Simulation summary

crystal & symmetry & method & shear modulus [GPa] & Young's modulus [GPa] & experiment \\
\hline
cubic perovskite KNbO$_{3}$ & - & DFT-r2SCAN & 125 & 310 & - \\
MgMo3S4 & P-1 & r2SCAN+rVV10 & 45 & 112 & - \\
In$_{2}$Li$_{3}$Pt$_{2}$Y & R3m, #160 & DFT-PBEsol & 26 & 70 & - \\
BaS$_{4}$SiTl$_{2}$ & P2$_{1}$/c, #14 & r2SCAN+rVV10 & 11 & 30 & - \\
ordered MgHf$_{0.5}$Ti$_{0.5}$N$_{2}$ & C2/c, #15 & r2SCAN+rVV10 & 157 & 375 & - \\
GaGe$_{5}$NaNi$_{34}$Zn$_{23}$ & Cmmm, #65 & DFT-r2SCAN & 50 & 135 & - \\
HfGe2 & Fddd & DFT-r2SCAN & 87 & 211 & - \\
Al$_{2}$NaP$_{3}$Sn & R3m, #160 & r2SCAN+rVV10 & 28 & 72 & - \\
BaAl2Si2O8 & P21/c & DFT-r2SCAN & 39 & 98 & BaAl2Si2O8 (celsian, C2/c): Young's modulus 100 GPa (ceramic, 298 K, flexural modulus, flexure) \\
SiTaTe & P4/nmm, #129 & DFT-r2SCAN & 29 & 70 & - \\
double perovskite Ba$_{2}$MgO$_{6}$W & - & DFT-r2SCAN & 83 & 206 & - \\
Rb3YTeO6 & R-3c & DFT-PBEsol & 26 & 67 & - \\
Ni$_{3}$Pt$_{2}$Rh & P2/m, #10 & DFT-r2SCAN & 97 & 255 & - \\
CN$_{4}$Zr$_{5}$ & R$\bar{3}$m, #166 & DFT-r2SCAN & 165 & 408 & - \\
Cu$_{3}$Ni$_{12}$RbTe$_{2}$Zn$_{7}$ & P4/mmm, #123 & DFT-r2SCAN & 38 & 99 & - \\
HfLa$_{2}$MnO$_{6}$ & P2$_{1}$/c, #14 & r2SCAN+U & 65 & 171 & - \\
Rh & - & DFT-r2SCAN & 162 & 407 & shear modulus 147 GPa (fcc), Young's modulus 380 GPa (fcc, sample of hardness 135 HB) \\
HgF2·H2O & P21/c & DFT-r2SCAN & 11 & 28 & - \\
Mn$_{6}$NaO$_{18}$Sr$_{5}$ & P6$_{3}$, #173 & DFT-r2SCAN & 73 & 186 & - \\
IO$_{4}$Y$_{3}$ & P4/mmm, #123 & DFT-r2SCAN & 26 & 70 & - \\
BiCaO$_{6}$SrY & P$\bar{1}$, #2 & DFT-r2SCAN & 68 & 175 & - \\
AlO$_{8}$RbTi$_{3}$ & Cm, #8 & DFT-r2SCAN & 65 & 171 & - \\
AlNi$_{10}$V$_{3}$ & C2/m, #12 & DFT-r2SCAN & 94 & 247 & - \\
Ba7BiCu4Ir4O24 & P1 & r2SCAN+U & 52 & 136 & - \\
ordered Cs$_{0.75}$Li$_{0.25}$Si & Pnma, #62 & DFT-r2SCAN & 5 & 15 & - \\
β-CoGa & - & DFT-r2SCAN & 93 & 239 & - \\
CrHgO$_{4}$ & P2$_{1}$/c, #14 & r2SCAN+U & 15 & 38 & - \\
Ra2Sc5In3O2 & I4/mmm & DFT-r2SCAN & 27 & 64 & - \\
HoNaO$_{12}$P$_{4}$ & P2$_{1}$/c, #14 & DFT-r2SCAN & 38 & 94 & - \\
CrMgO$_{4}$ & Pnma, #62 & DFT-r2SCAN & 27 & 63 & - \\
Cd$_{2}$F$_{6}$Hg & Immm, #71 & r2SCAN+rVV10 & 30 & 84 & - \\
Ba$_{8}$F$_{23}$Li$_{6}$NZn$_{2}$ & I4/mmm, #139 & DFT-r2SCAN & 44 & 112 & - \\